## Mo(110) clean surface, reaction W(CO)6 → W(CO)5* + CO* (dissociative adsorption), 1.12 nm² cell
r²SCAN+rVV10 results
transition-state interatomic distance of the W–C bond broken in the reaction: 2.49 Å
minimum possible magnitude of the imaginary frequency at the saddle point: 59 1/cm